According to r²SCAN, AlGeLaO5 in C2/c (remark: elastically unstable) has an elastic constant (C11) of 224 GPa, an elastic constant (C12) of 90.3 GPa, an elastic constant (C13) of 78.5 GPa, an elastic constant (C22) of 313 GPa, an elastic constant (C23) of 108 GPa and an elastic constant (C33) of 283 GPa.
According to r²SCAN, AgBaIn3 in I4mm (remark: metallic, and in good metals electrons carry most of the heat) has a bulk over shear modulus of 1.98, a longitudinal sound speed of 3.32 km/s, a transverse sound speed of 1.82 km/s, a mean sound speed of 2.03 km/s, a Debye temperature of 199 K and a minimum lattice thermal conductivity of 0.42 W/(m K).
At the r²SCAN level, Ni5ZnB2 in Immm shows a mean Bader basin volume (Ni) of 10.6 Å³, a mean Bader basin volume (Zn) of 11.9 Å³ and a mean Bader basin volume (B) of 7.2 Å³.
According to r2SCAN+U shifted to the HSE06 gap, BiCa2MnO6 in C2/m has a refractive index at 589 nm (along b) of 2.36, a refractive index at 589 nm (along c) of 2.41 and a refractive index at 589 nm (perpendicular to the bc plane) of 2.80.
At the r²SCAN level, B2BaBe2CaF2O6 in P-3c1 shows an electron effective mass of 0.59 m_e.
At the r2SCAN+rVV10 level, AsGeI2La4 in P2/m shows a reflectance (450 nm) of 29 %, a reflectance (550 nm) of 25 %, a reflectance (633 nm) of 21 % and a reflectance (650 nm) of 21 %.
According to HSE, Sc2Se3 (scandium(III) selenide) in P-31c has a computed band gap of 1.8 eV. Measurements on Sc2Se3 (Fddd) find a band gap of 2.13 eV.
According to r²SCAN, P3Pd3Sr2 in Immm has a mean Bader charge (Sr) of 1.42 e, a mean Bader charge (Pd) of -0.33 e and a mean Bader charge (P) of -0.61 e.
According to r²SCAN, Cs2CuF6Na in Fm-3m has a mean Bader charge (Cs) of 0.92 e, a mean Bader charge (Na) of 0.92 e, a mean Bader charge (Cu) of 1.74 e and a mean Bader charge (F) of -0.75 e.
According to HSE, Ba2BiSbO6 in C2/m has a computed band gap of 2.8 eV.
At the r²SCAN level, Ag3As2InO8 in C2/m shows an electron mass (at 9° from [101]) of 0.28 m_e, an electron mass (at 22° from [10−1]) of 0.32 m_e and an electron mass (along b) of 0.35 m_e.
At the r²SCAN level, Fe6RhPd in Cmmm shows a states at the Fermi level of 0.61 per eV per atom.
According to r²SCAN, eta-carbide-type OPt2Zr4 has a states at Fermi level with spin-orbit coupling of 0.79 per eV per atom and a cohesive energy with spin-orbit coupling of 6.61 eV/atom.
According to r2SCAN+rVV10, Au2BiCa2Sb in Pm has a resistivity times mean free path along worst axis of 348 ×10⁻¹⁶ Ω m².
According to r²SCAN, K2O10Si4Zn in P2_12_12_1 has an electrons per atom (filled shells, O 2p) of 5.2 and a band centre from the valence band top (filled shells, O 2p) of -2.76 eV.
According to r²SCAN, Hf5Co4In in P4/mmm has a largest spin moment within a sphere of 1.48 μB.